crystal  space group  theory  calculated Eg [eV]  lab value
zinc-blende boron nitride  -  HSE03  5.54  band gap 6.4 eV (cubic)
GaAl7N8  P3m1  PBE0@PBE  5.35  -